First-principles data

## InF3(01-12), ligand transfer F* + AlCl(CH3)2 → Cl* + AlF(CH3)2, which hands Cl to a top In atom (originally bonded to 6 F; already with 2 Cl in place of as many F), 1.17 nm² cell
r²SCAN+rVV10 results
remark: the ligand ends on another atom
Cl–In interatomic distance in the final state for the intended bonding pair: 4.50 Å